Simulation summary

r2SCAN meta-GGA predicts that a Ga atom (bonded to 5 O; 3.53 Å from the defect) at interstitial H (charge -1; as H on metal; nearest metals Zn at 1.6 Å, In at 2.1 Å, Zn at 2.8 Å, In at 3.0 Å and Ga at 3.3 Å) in InGaZnO$_{4}$ with an amorphous structure (remark: not checked against measurements; a learned potential made the glass; usually not the lowest form at this charge; without the cell's charged background, about 0.2 eV higher per unit of positive charge; with the core hole its sign may differ) has an initial-state gallium 1s core-electron binding energy minus its mean value in the film without defects of -0.27 eV and a defect-induced initial-state shift in the Ga 1s binding energy of the same atom of 0.04 eV.